Calculations on hexagonal Na3Ba3P2Sb (No. 189) with r2SCAN+D4 (remark: doubtful) yield a direction-averaged optical dielectric constant of 7.688 and a mean long-wavelength refractive index of 2.773. With DFT-PBEsol, we obtain for tetragonal Ba2TaO4 (No. 139) a calculated E_gap of 0.00 eV. Calculations on tetragonal Hf3ZrCN2 (No. 107) with MACE-MPA-0 (machine-learned potential) yield a bulk modulus B_0 of 218 GPa. Calculations on tetragonal AlP (No. 136) (-1.5% [001] uniaxial strain) with GFN1-xTB (tight binding) yield an energy difference ΔE with respect to the unstrained lattice of 1.632 meV per atom and a stress along the uniaxial loading direction (positive for tension) of -1.588 GPa. Calculations on CaY3 (P4/mmm) with SCAN yield a density of electronic states g(E) within roughly 0.2 eV on either side of the Fermi level of 1.625 states/eV per atom, an average Fermi velocity of 1.951 10⁵ m/s and an energy difference ΔE with respect to the P-6m2 phase of 30.14 meV per atom. Calculations on Ta4V2C3 (P3m1) with PET-OMAD-S (machine-learned potential) yield a frequency of the lowest Γ-point optical mode (negative values denote imaginary frequencies) of 45.27 cm⁻¹. With DFT-PBEsol, we obtain for tetragonal ordered LaSb0.5As0.5 (No. 123) a crystallographic density D_x of 6.333 g cm⁻³, a ⟨d_NN⟩ of 3.144 Å, an average bond length from Sb to its 6 closest atoms of 3.145 Å and an average bond length from As to its 6 closest atoms of 3.145 Å. Calculations on BeTa (Cmcm) with DFT-PBEsol yield a density of electronic states g(E) within roughly 0.2 eV on either side of the Fermi level of 0.696 states/eV per atom, an average Fermi velocity of 4.235 10⁵ m/s, a ħω_p (directional average) of 5.266 eV and a direction-averaged ρλ of 8.512 10⁻¹⁶ Ω m².